- melt-quenched amorphous InGaZnO4 (quench rate 3 K/ps), Ga atom (bonded to 4 O; 3.86 Å from the defect) at an O vacancy holding one H (charge -1; as H on metal; the missing O was bonded to 1 In, 1 Ga and 2 Zn; nearest metals Ga at 1.2 Å, Ga at 1.7 Å, Ga at 2.8 Å, Zn at 3.0 Å and In at 3.3 Å): LAK on r2SCAN geometries (remark: such values missed their lab check; a learned potential made the glass; it may ionize in a larger cell; metals trap two of the electrons, and in HSE06 such forms are almost never as stable as charge +1; the sign means little, as η is near 1) nuclear quadrupole coupling constant C_Q of ⁷¹Ga -10.8 MHz